DFT results

AuIr2Zn4 (space group #65), V(Zn)^× center (11-fold site), cell size N_atoms = 28 / r2SCAN+D3(BJ)-ATM+SOC / near-Fermi-level density of states (DOS, window half-width ≈ 0.4 eV): 0.377 states/eV per atom
AuCu2GeTe4 (space group #121), Ge(i)^× center, 32 atoms per supercell, pure elements as reference / r²SCAN / defect formation energy: 0.84 eV
Pb7S6Se2Sn (space group #2), Cu(Pb) center (next to 5 S and 1 Se), 1 of 14 replaced / r²SCAN / substitution energy E_sub: 1.46 eV
CoCu2 (space group P-6m2), (11-20) surface, 6.2 Å film / r²SCAN / work function: 4.46 eV
C14 Co2Ta, Mn(Co) center (site 1 of 2), 1 of 24 replaced / PBEsol / substitution energy E_sub: -0.20 eV
(1 1 0)-oriented NbTi surface (space group #139), 14.7-Å-thick slab / vdW-DF2 (remark: doubtful: it includes the strain energy of another functional's geometry) / surface energy: 1.65 J/m2
(10-10)-oriented GaLaPd2 surface (space group #166), 7.6-Å-thick slab / rev-vdW-DF2 (remark: doubtful: it includes the strain energy of another functional's geometry) / surface energy: 1.36 J/m2
(0 1 0)-oriented MgMnZn6 surface (space group #38), 4.1-Å-thick slab / r²SCAN (remark: doubtful) / spin polarization near EF: 5.58 %
TaAu, (101) film, about 12 Å thick ({111} on the underlying cubic axes), with Nb for the outermost Ta / rev-vdW-DF2 / near-Fermi-level density of states (DOS, window half-width ≈ 0.2 eV): 0.823 states/eV per atom
(10-10)-oriented Al6Ni surface (space group #148), 10.5-Å-thick slab / PBEsol / near-Fermi-level density of states (DOS, window half-width ≈ 0.2 eV): 0.396 states/eV per atom
cinnabar mercury telluride, Zr(Hg) center, 1 of 12 replaced / PBEsol (remark: doubtful) / a-axis length: 4.369 Å / relative change in volume per atom: -3.297 %
aluminum diboride (AlB2) (space group #191), (10-11)-oriented surface, 10.2-Å-thick slab / r2SCAN+D3(BJ)-ATM / near-Fermi-level density of states (DOS, window half-width ≈ 0.2 eV): 0.085 states/eV per atom
two-layer pseudowollastonite (calcium metasilicate) (space group #15), Zn(Si) center (site 2 of 2), 1 of 6 replaced / PBEsol / total magnetic moment per cell: 2 μB / highest spin moment of any atom: 0.448 μB
AuBa2Mg (space group #160) / PET-OMat-S (machine-learned potential) / atomic volume: 44.6 Å3/atom
(1 0 0)-oriented CuIr2Sc3 surface (space group #65), 9.1-Å-thick slab / HSE06 / work function: 3.66 eV
(0 0 1)-oriented AuLaPd2 surface (space group #51), 20.5-Å-thick slab / MACE-MPA-0 (machine-learned potential) / surface energy: 0.78 J/m2
(11-20)-oriented FeH6MgRb2 surface (space group #164), 9.0-Å-thick slab / HSE06 / EA: 1.83 eV
Al4Ir5Mo (space group #123), V(Ir)^× center (site 3 of 3), cell size N_atoms = 40 / optB86b-vdW / near-Fermi-level density of states (DOS, window half-width ≈ 0.4 eV): 0.280 states/eV per atom
La4Sn3 (space group I-43d), Sb substituting for Sn, 1 in 12 / BEEF-vdW (remark: doubtful: it includes the strain energy of another functional's geometry) / substitution energy E_sub: -0.85 eV
(1 1 0)-oriented AlCl6Fr2Na surface (space group #225), 10.9-Å-thick slab / HSE06 / EA: 2.38 eV
(1 1 0)-oriented InNbTi2 surface (space group #225), 4.6-Å-thick slab / PBEsol / near-Fermi-level density of states (DOS, window half-width ≈ 0.2 eV): 1.437 states/eV per atom
C11b AlCr2, Ca(Cr) center, 1 of 18 replaced / r²SCAN / near-Fermi-level density of states (DOS, window half-width ≈ 0.4 eV): 0.731 states/eV per atom
BaGa2Pd2Sr (space group #164), Sn(Ga) center, 1 of 8 replaced / r2SCAN+SOC / near-Fermi-level density of states (DOS, window half-width ≈ 0.4 eV): 0.698 states/eV per atom
tetragonal SrTiO3 (space group I4/mcm) / G0W0+BSE / lowest direct exciton binding energy: 0.400 eV / BSE refractive index at 589 nm: 2.404 [lab value: SrTiO3 (Pm-3m): refractive index = 2.49 (average index)]
Fr2Se3 (space group Cmc21), (110) surface, 13.0 Å film / TASK / ionisation energy: 3.59 eV
As3In7P4 (space group #160), Ru(In) center (site 1 of 7), 1 of 21 replaced / r²SCAN / a-axis length: 4.227 Å / c lattice constant: 72.11 Å / ⟨d⟩ from the doped site to its 4 NNs: 2.341 Å / relative change in volume per atom: -1.167 %
(1 1 0)-oriented Mg2Nb2O7 surface (space group #12), 5.2-Å-thick slab / LDA (remark: doubtful: it includes the strain energy of another functional's geometry) / surface energy: 1.16 J/m2
(11-20)-oriented I3K2Rb surface (space group #164), 12.6-Å-thick slab / HSE03 / calculated band-gap energy: 4.14 eV
Al5CaNiPd (space group #44), V(Ni)^× center, 32 atoms per supercell, pure elements as reference / PET-OMat-S (machine-learned potential) / defect formation energy: 1.84 eV
Pt6Pd5Ga (space group Immm), (001) surface, 11.7 Å film / PBEsol / surface energy: 2.05 J/m2
(1 0 0)-oriented Co3Fe5 surface (space group #139), 4.0-Å-thick slab / HISS (remark: doubtful: the cells may be in different spin or electronic states, so their differences needn't come from the stated change) / near-Fermi-level density of states (DOS, window half-width ≈ 0.2 eV): 0.100 states/eV per atom / spin polarization near EF: 67.01 %
(0 0 1)-oriented Al2IrSc surface (space group #63), 7.0-Å-thick slab / TM / near-Fermi-level density of states (DOS, window half-width ≈ 0.2 eV): 0.465 states/eV per atom